Computed values

amorphous SiO2 with 4.1 OH per nm², loss peak (mostly the bend of OH bonded to Hf and Si) in the infrared difference spectrum (after less before, reacting groups only, field normal to the surface, 20 cm-1 line width) of the step O-H* + O-HfCl3* → (O)2HfCl2* + HCl (earlier: HfCl4 binds at O-H and loses Cl as HCl), 1.5 nm² cell by r2SCAN+rVV10 (remark: such values missed their lab check in r2SCAN+rVV10; one small patch, and a learned potential made the glass; the product may have lower forms) -> harmonic wavenumber 1212 cm-1